First-principles data

crystal; system; theory; remark; result
free-standing (111) slab of nonpolar orthorhombic (Pbcn) HfO2 with 5 cation layers; hkl for a 4.9 × 5.7 × 5.2 Å cell, ε_biax = -1.5%, bare; r²SCAN+rVV10; "not checked against measurements; it may have no barrier to the lower form; only metastable"; "mean M–(μ_2-O) bond distance on the face with the lower vacuum energy level 1.99 Å; avg. O Bader charge (bound to 2 cations, lower-E_vac face) -1.27 e; mean M–(μ_3-O) bond distance on the face with the lower vacuum energy level 2.13 Å; avg. O Bader charge (bound to 3 cations, lower-E_vac face) -1.33 e; mean M–(μ_4-O) bond distance on the face with the lower vacuum energy level 2.21 Å; avg. O Bader charge (bound to 4 cations, lower-E_vac face) -1.34 e"
free-standing (111) slab of nonpolar orthorhombic (Pbcn) Hf0.5Zr0.5O2 with 5 cation layers; indexing cell: 4.9 × 5.7 × 5.2 Å, cation order: alternating Hf/Zr planes, biaxial strain: -1.5%, adsorbates: none; r²SCAN+rVV10; "not checked against measurements; it may have no barrier to the lower form; only metastable"; "average bond length of 2-fold coordinated O at the positive polar surface 2.01 Å; avg. Bader charge of O (CN = 2, +P surface) -1.27 e; average bond length of 3-fold coordinated O at the positive polar surface 2.14 Å; avg. Bader charge of O (CN = 3, +P surface) -1.34 e; average bond length of 4-fold coordinated O at the positive polar surface 2.21 Å; avg. Bader charge of O (CN = 4, +P surface) -1.36 e"